First-principles data

Task: estimate the HSE06 on r2SCAN geometries result for an O atom (bonded to 1 In and 2 Ga at 1.88 to 2.15 Å) in In-Ga-Zn oxide (amorphous, 3:1:1 metal atomic ratio) (melt-quench model no. 6, without defects) (remark: such values missed their lab check; a learned potential made the glass; the sign means little, as η is near 1).
Answer: C_Q (e²qQ/h) of ¹⁷O 4.98 MHz

Q: What does B2GP-PLYP-D3(BJ)//ωB97X-D3(BJ) give for gaseous Cu(nacnac)(SMe2) (name: (dimethyl sulfide)(N,N'-dimethyl-2,4-pentanediiminato)copper) (remark: not checked against measurements; spin-contaminated)?
A: The VIE is 6.40 eV and the IE_ad is 6.26 eV.

Q: What does r2SCAN+rVV10 give for the band of the bend of OH bonded to Hf and Zn (the higher in wavenumber of 2 such; one mode per cell) at the reacting site after the step O-H* + HfCl4 → O-HfCl3* + HCl on (0001) facet of hexagonal wurtzite ZnO hydroxylated to 5.6 bridging OH sites per nm² (1.1 nm² surface cell) (remark: such values missed their lab check in r2SCAN+rVV10; the slab has an unscreened polarization field; the product may have lower forms)?
A: The harmonic frequency is 1301 1/cm and the harmonic vibrational frequency upon H-to-D isotopic substitution is 942 1/cm.

Q: What does r²SCAN give for a substitutional Co impurity at the Ga site (Co$_\text{Ga}$) in zinc-blende GaSb in F$\bar{4}$3m, No. 216 (charge state -1, 3 unpaired electrons)?
A: The on-site IFC of Co (softest axis) is 8.3 eV/Å², the on-site IFC of Co (intermediate axis) is 8.5 eV/Å² and the on-site IFC of Co (stiffest axis) is 8.5 eV/Å².

Q: What does LDA give for a ZrSSe (Se-Zr-S from the bottom) on ZrS$_{2}$ bilayer sliding from AbC AcB to AbC BaC stacking (atomic planes listed from the bottom, A/B/C for anions, layers strained to share one in-plane unit cell) (remark: not checked against measurements; the LDA lacks long-range dispersion)?
A: The interlayer binding energy in AbC AcB stacking is 11.83 meV/Å^2.

Task: estimate the r2SCAN + harmonic transition-state theory result for Si dangling bond back-bonded to two Si and one O near the HfSiO$_{4}$/Si(001) interface (0.6 Å into the Si from interface 2, the lower (001) face of Si against HfSiO4, total charge 0, reaction: Si-H + H2O → Si-OH + H2) (remark: one path at one site in one model; only H's modes are counted; no tunnelling; not checked against measurements).
Answer: forward-rate isotope ratio, H over D, at T = 125 °C 3.6, forward-rate isotope ratio, H over D, at T = 400 °C 2.0, k$_{H}$/k$_{D}$ for the reverse reaction at 125 °C 1.8 and k$_{H}$/k$_{D}$ for the reverse reaction at 400 °C 1.6

Q: What does DD-PBE0 on HSE06 geometries give for F on O's site next to Zr on Al's site in α-Al2O3 in R-3c (charge -1, spin 1/2, about C1 symmetry, nucleus: O with 4 Al at 1.88 to 1.98 Å, 3.3 Å from the atom with the most spin)?
A: The ¹⁷O hyperfine coupling (A$_{xx}$ + A$_{yy}$ + A$_{zz}$)/3 is -39.2 MHz, the A$_{dip}$(¹⁷O) (A∥ = A$_{iso}$ + 2A_dip) is -5.06 MHz, the ¹⁷O C$_{Q}$ is 2.31 MHz and the site spin magnetisation (Voronoi-cell integration) is 0.056 electrons.

Q: What does r2SCAN-D4/SMD//B3LYP-D4 give for H$_{3}$PO$_{4}$-mediated Ga–O bond scission in the Ga$_{2}$O$_{3}$ model cluster GaF$_{2}$(H$_{2}$O)-OGa(OH)$_{2}$(H$_{2}$O) in water (microsolvated by 3 additional H2O, etchant at 1 M, associative route (new group binds the metal first), not the lowest identified) (remark: this method missed its lab check; the metal has fewer neighbors than in many solids, so may react far more easily than its film; the metal may hold too few waters; ωB97M-V's barriers on metals are below measured ones; forms with a further bridge, which can be much lower, were left out)?
A: The Gibbs free energy barrier at 25 °C (largest rise from the reactants or any preceding minimum) is 47.3 kJ/mol.

Q: What does ωB97M-V//ωB97X-D3(BJ) give for gaseous Sn(OEt)3 (name: triethoxotin) (remark: not checked against measurements)?
A: The IE_ad is 7.23 eV.

Q: What does r2SCAN+rVV10 give for SiMe3Cl adsorbed on TiN(111), with a full layer of F in the places of the next N (coverage 1.08 × 10¹⁴ cm⁻², molecular state) (remark: an idealized termination; at best metastable, as a reacted form is lower in r2SCAN+rVV10)?
A: The shortest nonbonded Cl···F distance between adsorbate Cl and surface F is 3.21 Å.

Task: estimate the rev-vdW-DF2 result for N in a subsurface interstitial site of stepped Mo(321) (5.4 N/nm² adlayer (3 per cell), weakest-bound atom placed in its most stable position 2.15 to 4.3 Å beneath the surface, all others adsorbed) (remark: a whole plane shifted sideways, so it may depend on the slab's size).
Answer: maximum host-atom displacement induced by all N atoms in the cell 0.86 Å and lattice distortion energy of the host per cell, induced by all N atoms together 2.65 eV

Q: What does rev-vdW-DF2 give for an ordered monolayer of the amine C12H27N (R-NH2 → RNH2*, R = dodecyl) on bare monoclinic ZrO2(001) (remark: this kind of calculation missed its lab check; at one density or more, includes a rearrangement of the surface)?
A: The packing density with the lower energy per molecule (2.48 vs. 3.73) is 2.48 molecules/nm².

Task: estimate the LAK on r2SCAN geometries result for the nearest metal to an H on metal at interstitial H (charge -1) in In$_{2}$O$_{3}$ in the amorphous phase (remark: such values missed their lab check, which had only other elements; a learned potential made the glass; some sites aren't minima in HSE06; some sites include a lasting rearrangement of the glass; most sites probably have a lower form).
Answer: ¹¹⁵In C_Q magnitude (mean of 28 In sites) 219 MHz, ¹¹⁵In C_Q magnitude (min. of 28 In sites) 78 MHz, unsigned quadrupolar coupling C_Q of the ¹¹⁵In nucleus, greatest value among 28 sites where the species is In 473 MHz, variability (1 SD) in the magnitude of the ¹¹⁵In QCC (C_Q) across 28 In-occupied sites 85 MHz, average of abs(C_Q) for indium-115 over the 8 sites where it is bound to 4 O and 1 H 206 MHz and average of abs(C_Q) for indium-115 over the 16 sites where it is bound to 5 O and 1 H 232 MHz

Q: What does rev-vdW-DF2 give for a bilayer of boron phosphide on MoSSe (Se-Mo-S from the bottom) midway between AbA Bc and AbA Ca stacking (atomic planes listed from the bottom, A/B/C for anions, layers strained to share one in-plane unit cell) (remark: not checked against measurements; sensitive to the choice of valence shells)?
A: The E − E(AbA Bc) is 26.17 meV per unit cell and the d$_{int}$ (distance between the layers' facing atomic planes) is 3.421 Å.

Task: estimate the r2SCAN ΔSCF on r2SCAN+rVV10 geometries result for a surface Hf atom (bonded to 6 O, and to N of the adsorbate; 2.9 Å below the adsorbate-free surface's top heavy atom) beside intact adsorbed Mo(NMe2)4 on HfO$_{2}$ (amorphous, 6.7 surface OH per nm²) (θ = 0.84 nm⁻²) (remark: its lab check passed, but had no case like this; one small patch, and a learned potential made the glass; a lower magnetic state wasn't used; at best metastable, as a reacted form is lower; less sure, as electrons probably drifted into a level that the hole pulls down; less sure for a transition metal in a compound).
Answer: ΔE$_{B}$(Hf 4f7/2) relative to the substrate line 0.21 eV and final-state contribution to the Hf 4f7/2 core-level shift relative to the substrate peak -0.21 eV

Q: What does HSE06 on r2SCAN geometries give for an O atom (bonded to 1 In and 2 Ga; 3.76 Å from the defect) at an O vacancy holding one H (charge +1; as H on metal; the missing O was bonded to 1 In, 2 Ga and 1 Zn; nearest metals Ga at 1.8 Å, Zn at 2.2 Å, In at 2.4 Å, Ga at 3.1 Å and Zn at 3.5 Å) in amorphous In-Ga-Zn oxide (In:Ga:Zn = 2:3:1) (remark: such values missed their lab check; a learned potential made the glass; includes a lasting rearrangement of the glass)?
A: The C_Q (e²qQ/h) of ¹⁷O is 3.62 MHz.

Task: estimate the G0W0@ωB97X-D3(BJ)//ωB97X-D3(BJ) result for gaseous Ga(dmae) (name: (2-dimethylaminoethoxo)gallium) (remark: not checked against measurements).
Answer: ionization energy of occupied level 20, counted from the highest, degenerate levels grouped 29.7 eV

Task: estimate the RPBE on r2SCAN geometries result for Sb on Ti's site in TiAlN2 in I41/amd (an ordered alloy) (remark: not checked against measurements).
Answer: dissolution energy of Sb with elemental bulk Sb and Ti as reference states 7.89 eV

Q: What does transition-state theory on r2SCAN+rVV10 give for the reaction P=O + HCl → P(Cl)-OH of one molecule with one P=O bond in phosphosilicate glass (PSG) with P:Si = 1:8 (Si$_{32}$P$_{4}$O$_{74}$ model) (one typical 1.45 Å bond, attacked P center with r_P–O = 1.45/1.55/1.55/1.59 Å, O of P=O coordinated by 1 P) (remark: not checked against measurements; the glass is a bond-switching model; may be several orders of magnitude too high; rough, as the saddle's unstable mode wasn't resolved; no tunnelling or back reaction)?
A: The log10 of the reaction rate constant k in s⁻¹ at 25 °C, starting from the molecular precursor state beside the bond is -14.1 and the log₁₀ of the pseudo-first-order rate constant per bond in s⁻¹, in equilibrium with gas at 1 bar and 25 °C is -16.4.

Task: estimate the r²SCAN result for Sn at the Σ9 (221)[1-10] symmetric tilt grain boundary in fcc Rh (substituting on the most open Rh site, one solute atom per 0.87 nm²) (remark: this method missed its lab check).
Answer: dopant or impurity segregation energy, bulk Rh substitutional site as zero (negative if trapped) -0.22 eV

Task: estimate the CCSD(T)//ωB97X-D3(BJ) result for gaseous Co(CO)3(NO) (name: tricarbonyl(nitrosyl)cobalt) (remark: not checked against measurements; spin-contaminated).
Answer: EA_v 0.80 eV

Q: What does ωB97M-V/C-PCM//B3LYP-D4 with no outer waters give for the formation of [Mo(C$_{6}$H$_{4}$O$_{2}$)(OH)$_{2}$(H$_{2}$O)$_{2}$] from [Mo(OH)$_{4}$(H$_{2}$O)$_{2}$] and C$_{6}$H$_{6}$O$_{2}$ in aqueous solution with release of 2 H$_{2}$O (ligand, in any protonation state: catecholate) (remark: not checked against measurements, and ωB97M-V/SMD's mean absolute error on binding constants is 9.3 log units)?
A: The decimal logarithm of the equilibrium constant K at 25 °C is 8.0.

Task: estimate the r2SCAN+rVV10 result for a bilayer of MoSSe (Se-Mo-S from the bottom) on MoSSe (S-Mo-Se from the bottom) in AbA AbA stacking (at +4% biaxial strain, sites lettered from the bottom, anions in capitals) (remark: not checked against measurements).
Answer: relative energy with respect to AbA BcB stacking 75.27 meV per unit cell and d$_{int}$ (distance between the layers' facing atomic planes) 3.880 Å

Q: What does r2SCAN+rVV10//rev-vdW-DF2 give for atomic F adsorbed on Al/Cu-terminated η2-CuAl(001) (axes b < c < a) (remark: the same calculation in rev-vdW-DF2 missed its lab check)?
A: The surface binding energy of the adsorbate, E$_{b}$ (negative if bound) is -5.66 eV and the formation energy relative to HF(g) and H$_{2}$(g) is -1.99 eV.

Task: estimate the HSE result for the N–Zr complex (N$_\text{O}$–Zr$_\text{Si}$) in low quartz (SiO$_{2}$) (lowest-energy structure taken separately for each charge) (remark: depends on the cell's size; not checked against measurements).
Answer: lowest eigenvalue of the elastic dipole tensor in charge state +1, with the Fermi level at the VBM (positive for lattice expansion) -18.3 eV, middle principal elastic dipole moment at charge +1, Fermi level at VBM (sign convention: positive expands the crystal) 4.7 eV and highest principal component of the elastic dipole tensor, P$_{max}$ (charge state +1, Fermi level at the valence band maximum, positive for expansion of the host) 16.4 eV

Q: What does r2SCAN+rVV10 on rev-vdW-DF2 geometries give for an ordered monolayer of the thiol C10H5F17S (R-SH → RS* + ½ H2, R = 1H,1H,2H,2H-perfluorodecyl) on bare Ir(111) substrate (2.62 × 10¹⁴ molecules/cm², 1 per cell) (remark: not checked against measurements; a thicker slab probably binds a little more strongly)?
A: The monolayer formation energy per molecule from the uncoated substrate and the vapor (negative values favorable) is -2.77 eV.

Q: What does r²SCAN give for Pd interstitial migration in A-La$_{2}$O$_{3}$ (path: the lowest for long-range travel within one plane, charge 0) (remark: a rival form or path lies close; not checked against measurements)?
A: The volume of migration, defined as +∂E$_{m}$/∂p is -4.3 Å³, the slope of migration energy vs. tensile biaxial strain in the (001) plane is 19 meV/%, the lower limit over orientations of the slope of hopping barrier versus tensile strain, uniaxial loading along [100] is -12 meV/% and the upper limit over orientations of the slope of hopping barrier versus tensile strain, uniaxial loading along [100] is 35 meV/%.

Q: What does HISS give for the W–H complex (W$_\text{Hf}$–H$_\text{i}$) in ordered Hf$_{0.5}$Zr$_{0.5}$O$_{2}$ in Pc, No. 7 (μ$_{tot}$(q = -1) = 2 μB, μ$_{tot}$(q = -2) = 1 μB, q = -2 in a metastable atomic configuration) (remark: the host also self-traps holes; such values missed their lab check)?
A: The vertical transition energy for radiative hole capture, initial charge state -2 is 4.21 eV.

Task: estimate the binary-encounter-Bethe (BEB) theory on G0W0 levels//ωB97X-D3(BJ) result for gaseous WO(NMe2)2 (name: bis(dimethylamido)oxotungsten) (remark: not checked against measurements).
Answer: Maxwellian electron-impact ionization rate coefficient at T$_{e}$ = 2 eV 1.9e-15 m³/s, Maxwellian electron-impact ionization rate coefficient at T$_{e}$ = 3 eV 9.5e-15 m³/s, Maxwellian electron-impact ionization rate coefficient at T$_{e}$ = 5 eV 4.4e-14 m³/s and Maxwellian electron-impact ionization rate coefficient at T$_{e}$ = 10 eV 1.9e-13 m³/s

Q: What does HSE06-D3(BJ)//r2SCAN+rVV10 give for the reaction GaCl3(g) → GaCl2* + Cl* (dissociative adsorption; GaCl2 goes to the N atom and Cl to the Al atom) at two top atoms that face each other across a trough (bare Al and bare N) on AlN(10$\bar{1}$0) clean surface (1.23 nm² supercell) (remark: r2SCAN+rVV10 missed its lab check on barriers; other bonds change too)?
A: The activation barrier relative to the adsorbed state is 0.24 eV, the TS energy vs. separated reactants is -4.02 eV and the E$_{a}$,rev is 0.05 eV.

Task: estimate the HISS result for a Zr vacancy defect (Vac$_\text{Zr}$) in zircon (ZrSiO$_{4}$) (M$_{tot}$ = 1 μ_B at q = +1, M$_{tot}$ = 0 μ_B at q = 0) (remark: such values missed their lab check).
Answer: emission bandwidth at 0 K for electron capture by a center of charge +1 0.70 eV

Q: What does ωB97X-D3(BJ) give for gaseous SiCl3(hfac)⁺ (doublet, cation of: trichloro(hexafluoroacetylacetonato)silane)?
A: The Si Hirshfeld charge is 0.45 e, the minimum Hirshfeld charge on a single Cl atom is -0.01 e, the most positive Hirshfeld charge on a single Cl atom is 0.14 e, the Hirshfeld group charge of the hexafluoroacetylacetonato ligand is 0.30 e, the Hirshfeld spin density on Si is 0.01 and the min. Hirshfeld spin on one Cl atom is 0.00.